First-principles data

r2SCAN gives the (001) facet of La4310 (Cmce) (outermost layer a half-occupied layer of O, subsurface O) a surface relaxation Δz of the outer O atoms (relative to the slab center, outward positive) of -0.34 Å.

CCSD(T) embedded in RPA+ predicts that Cu_i diffusion in silicon (diamond-cubic, net charge 0, unpaired electrons: 1) (remark: At the lowest form or the saddle a carrier is only weakly bound, and spreads over much of the supercell; HSE06's gap at that k-point is only 0.32 eV in one structure, and the RPA is unsure at small gaps; The program warned of gap_may_close and lost_moment; The region's orbitals weren't clearly set apart from the rest in both structures, so the two regions may not be alike) has a 3D migration barrier of 0.22 eV.